Computed values

| crystal | system | functional | remark | result |
|---|---|---|---|---|
| clean Si(001)-2×1 with −3.0% in-plane biaxial strain | neutral Pb atom on Si's site, slab model with a 2.22 nm² lateral cell | HSE06-D3(BJ)//r2SCAN+rVV10 | r2SCAN+rVV10 missed its lab check | energy of the atom in the outermost layer relative to the ninth layer -1.87 eV; energy of the atom in the second layer relative to the ninth layer -0.44 eV; segregation energy from the ninth to the third atomic layer (between the dimer rows), negative if favourable -0.32 eV; ΔE_seg (L9 → L3, sub-dimer-row site), <0 favourable -0.17 eV; segregation energy from layer 9 to layer 4 (between dimer rows), negative if favorable -0.31 eV; energy change on moving the atom from the ninth to the fourth layer, beneath a dimer row 0.12 eV |
| clean Si(001)-2×1 with +1.5% in-plane biaxial strain | neutral In atom on Si's site, slab model with a 2.44 nm² lateral cell | HSE06-D3(BJ)//r2SCAN+rVV10 | r2SCAN+rVV10 missed its lab check; a bare dimer is flat rather than buckled in some state; its electronic state is in doubt; may include the trapping of the dopant's carrier; on this stretched face a flat dimer may be lower | energy of the atom in the outermost layer relative to the ninth layer -1.75 eV; segregation energy from the ninth to the third atomic layer (between the dimer rows), negative if favourable -0.75 eV; segregation energy from layer 9 to layer 4 (between dimer rows), negative if favorable -0.55 eV; segregation energy from the ninth to the sixth atomic layer, negative if favourable -0.10 eV |
| H-covered Si(001)-2×1, strained by +1.5% in its plane | neutral Bi atom on Si's site, 2.44 nm² cell | rev-vdW-DF2//r2SCAN+rVV10 | r2SCAN+rVV10 missed its lab check | energy of the atom in the outermost layer relative to the ninth layer 0.14 eV; energy of the atom in the second layer relative to the ninth layer -0.32 eV; segregation energy from the ninth to the third atomic layer (between the dimer rows), negative if favourable -0.25 eV; ΔE_seg (L9 → L3, sub-dimer-row site), <0 favourable 0.09 eV; segregation energy from layer 9 to layer 4 (between dimer rows), negative if favorable -0.18 eV; energy change on moving the atom from the ninth to the fourth layer, beneath a dimer row 0.21 eV |